CuScS2 [P3m1] | r2SCAN+D4 | magnetization M 0.00 μ_B/atom
Cs2NaGaF6 [Fm-3m] | PBEsol | magnetization M 0.00 μ_B/atom
ScRe2O6 [P2_1/c, No. 14] | PBE | magnetization M 0.00 μ_B/atom
Mg3Mn2V2O8 [C2/m, No. 12] | r2SCAN+rVV10 | magnetization M 0.00 μ_B/atom
AlCr2O5 [C2/c, No. 15] | PBE | magnetization M 0.00 μ_B/atom
KNi2P [P6_3/mmc, No. 194] | r2SCAN | magnetization M 0.00 μ_B/atom
La3RhAu5 [P-62m, No. 189] | r2SCAN | magnetization M 0.00 μ_B/atom
CsSiF5 [Cmc2_1, No. 36] | PBE | magnetization M 0.00 μ_B/atom
Mn3In2O8 [C2/m] | r2SCAN+U | magnetization M 0.00 μ_B/atom
AgCo8S8 [Fm-3m, No. 225] | r2SCAN | magnetization M 0.00 μ_B/atom
Ta3Ni3BP2 [P-6, No. 174] | r2SCAN | magnetization M 0.00 μ_B/atom
Ti5VGe2B [Amm2] | r2SCAN | magnetization M 0.00 μ_B/atom
LiPt2In [Fm-3m, No. 225] | r2SCAN | magnetization M 0.00 μ_B/atom
TcC4N3 [R-3c, No. 167] | r2SCAN | magnetization M 0.00 μ_B/atom
RbPbF3 [R3c, No. 161] | r2SCAN+rVV10 | magnetization M 0.00 μ_B/atom
LiV4O8 [C2/m] | r2SCAN+U (remark: the magnetic order is undecided) | magnetization M 0.00 μ_B/atom